At the r²SCAN level, Nb at the (11-23)[1-100] symmetric tilt grain boundary in hcp Ru (substituting for Ru 2.6 Å from the boundary plane, one solute atom per 0.83 nm²) (remark: this method missed its lab check) shows a solute binding energy relative to a substitutional site in bulk Ru, negative if bound of -0.13 eV.